MoB4 in P63/mmc
functional: r2SCAN+rVV10
density ρ: 5.63 g cm⁻³
cohesive energy (E_coh): 6.51 eV atom⁻¹
density of states at the Fermi level: 0.115 per eV per atom
experiment: density = 6.176 g/cm³

TiSi in Cmcm, #63
functional: DFT (r2SCAN)
density ρ: 4.27 g cm⁻³
energy relative to the most stable decomposition products: -40 meV atom⁻¹
cohesive energy (E_coh): 5.47 eV atom⁻¹
density of states at the Fermi level: 0.31 per eV per atom
experiment: TiSi (Pnma): density = 4.32 g/cm³ (X-ray)

LuSbBr3 in P-3
functional: r2SCAN+rVV10
density ρ: 5.24 g cm⁻³
energy relative to the most stable decomposition products: 19 meV atom⁻¹
cohesive energy (E_coh): 3.97 eV atom⁻¹

Ag12Ti5SnS18 in P1, #1
functional: r2SCAN+rVV10
density ρ: 5.18 g cm⁻³
energy relative to the most stable decomposition products: 37 meV atom⁻¹
cohesive energy (E_coh): 4.07 eV atom⁻¹

Bi2WO6 in P2/c, #13
functional: DFT (r2SCAN)
density ρ: 9.14 g cm⁻³
energy relative to the most stable decomposition products: 59 meV atom⁻¹
cohesive energy (E_coh): 5.07 eV atom⁻¹
experiment: Bi2WO6 (Pca21): density = 9.5 g/cm³

Ba2Al2GeO3 in R32, #155
functional: DFT (r2SCAN)
density ρ: 4.61 g cm⁻³
energy relative to the most stable decomposition products: 127 meV atom⁻¹
cohesive energy (E_coh): 5.23 eV atom⁻¹

KNaIr4Zn2Ge4 in P4mm
functional: r2SCAN+rVV10
density ρ: 9.18 g cm⁻³
energy relative to the most stable decomposition products: 33 meV atom⁻¹
cohesive energy (E_coh): 4.64 eV atom⁻¹
density of states at the Fermi level: 0.29 per eV per atom

Ti3PtAuC2 in P2/m, #10
functional: revTPSS
density ρ: 10.36 g cm⁻³
density of states at the Fermi level: 0.46 per eV per atom

K2VSbS5 in Pnma, #62
functional: r2SCAN+rVV10
density ρ: 2.79 g cm⁻³
energy relative to the most stable decomposition products: 1 meV atom⁻¹
cohesive energy (E_coh): 3.81 eV atom⁻¹

Ni2Pd3Te5Se5 in Cm, #8
functional: r2SCAN+rVV10
density ρ: 7.66 g cm⁻³
energy relative to the most stable decomposition products: 33 meV atom⁻¹
cohesive energy (E_coh): 3.59 eV atom⁻¹
density of states at the Fermi level: 0.44 per eV per atom

La5Ti2O12 in C2/m, #12
functional: DFT (r2SCAN)
density ρ: 5.66 g cm⁻³
energy relative to the most stable decomposition products: 72 meV atom⁻¹
cohesive energy (E_coh): 6.84 eV atom⁻¹
density of states at the Fermi level: 0.42 per eV per atom

Zn5Al in P6_3/mmc, #194
functional: r2SCAN+rVV10
density ρ: 6.80 g cm⁻³
energy relative to the most stable decomposition products: 29 meV atom⁻¹
cohesive energy (E_coh): 2.00 eV atom⁻¹
density of states at the Fermi level: 0.28 per eV per atom